Calculated properties

Calculations on K₅AuO₂Te (P4/mmm) with PBEsol yield a V/N of 29.1 A^3/atom.
Calculations on Fe_{Co} in Rb₂CoSe₂ (Ibam) (1 in every 6 substituted) with r2SCAN+rVV10 (remark: not the ground state) yield a total magnetization of the cell of 19 Bohr magnetons and a largest atomic spin magnetic moment of 3.519 Bohr magnetons.
With r2SCAN, we obtain for the (100) facet of Ru₂Rh₃Pt₄ (C2/m) (10.9 Å slab) a surface energy σ of 2.91 J m-2.
Calculations on a neutral Zr-on-Ti antisite (site 2 of 2) in ZrTi2Sn2S10 (P3m1) (45-atom cell, from the pure elements) with r2SCAN+rVV10 yield a defect formation enthalpy ΔHf of -1.03 eV.
With HSE06, we obtain for the (010) facet of ordered In₀.₆Al₀.₄P₀.₆Sb₀.₄ (Cm) (4.2 Å slab) a surface energy σ of 0.47 J m-2.
With PBEsol, we obtain for NbPd₅Si (Cmmm) an average DOS within approximately ±0.4 eV of the Fermi level of 0.780 states/eV per atom.
Calculations on S_{O} in La₃GaO (R3̄m) (1 in every 7 substituted) with PBEsol yield an average DOS within approximately ±0.4 eV of the Fermi level of 0.713 states/eV per atom.
Calculations on the (10-10) surface of PbSnS2 (P-3m1) (11.9 Å film) with HSE06 yield an E_vac − E_CBM of 3.77 eV.
Calculations on neutral V_{I} in Eu₂PI (R3̄m) (28 atoms per supercell, pure elements as reference) with MACE-MPA-0 (machine-learned potential) yield a defect formation enthalpy ΔHf of 3.40 eV.
With HSE06, we obtain for the (101̄0) facet of ordered Mg₀.₅Zn₀.₅HfPt₂ (R3̄m) (6.5 Å slab) a calculated energy band gap of 0.00 eV.
Calculations on BaSbAs₂ (C2/m) with PBEsol yield an average DOS within approximately ±0.4 eV of the Fermi level of 0.190 states/eV per atom.
With HSE06, we obtain for Cd substituting for Zn in RbZn2BO3Cl2 (R32) (25% Cd) an a-axis length of 5.035 Å, a lattice parameter c of 28.25 Å, an average distance from the dopant site to its 3 nearest neighbors of 2.166 Å and a relative variation of the volume per atom of 3.948 %.
With r2SCAN, we obtain for Tl substituting for Al (12-fold site) in Fe5Al8 (I-43m) (1 in 16) a substitutional energy of 2.66 eV.
With HSE06, we obtain for the (0001) facet of In₂Te (P3̄m1) (5.5 Å slab) (remark: doubtful: it includes the strain energy of another functional's geometry) a surface energy σ of 0.20 J m-2.
With HSE06, we obtain for the (101) surface of Tl2PtCl4Br2 (I4/mmm) (22.8 Å film) a calculated energy band gap of 2.58 eV.
Calculations on the (100) facet of YRu₂GeSi (I4mm) (6.2 Å slab) with LDA yield a workfunction of 4.62 eV.
Calculations on NiGeO₃ (R3̄) with rigid-ion Morse (force field) yield a bulk elastic modulus of 200 GPa.
Calculations on Mn_{Ru} in NaSr₃RuO₆ (R3̄c) (1 in every 4 substituted) with r2SCAN (remark: not the ground state) yield an a-axis length of 9.598 Å, a lattice parameter c of 11.48 Å, an average distance from the dopant site to its 6 nearest neighbors of 1.946 Å and a relative variation of the volume per atom of -0.950 %.
Calculations on a (100) film of YRh2B2C (about 8 Å thick, with Pd for the outermost Rh) with PBEsol yield a ⟨dNN⟩ of 1.865 Å, a thickness between the outermost atoms of 5.748 Å and a separation between a replacement atom and the closest atom in the rest of the thin film of 2.173 Å.
With HISS, we obtain for neutral P_{Sb} (site 3 of 4) in ordered In₀.₂Ga₀.₈P₀.₂Sb₀.₈ (R3m) (30 atoms/cell) an average DOS within approximately ±0.4 eV of the Fermi level of 0.029 states/eV per atom.
With r2SCAN, we obtain for TaIr₂RuSi₂ (I4mm) a V/N of 13.7 A^3/atom.
With HSE12s, we obtain for the (010) facet of Mg₄La₂IrRh (Amm2) (8.3 Å slab) (remark: doubtful: it includes the strain energy of another functional's geometry) a surface energy σ of 0.96 J m-2.
With PET-OMat-S (machine-learned potential), we obtain for the (11-20) surface of Li2S (P63/mmc) (5.8 Å film) a surface energy σ of 0.46 J m-2.
Calculations on neutral V_{C} (site 2 of 6) in Si₂C₃ (Cm) (in the silicon-rich limit, using a cell of 50 atoms) with rVV10 (remark: doubtful: it includes the strain energy of another functional's geometry) yield a defect formation enthalpy ΔHf of 3.44 eV.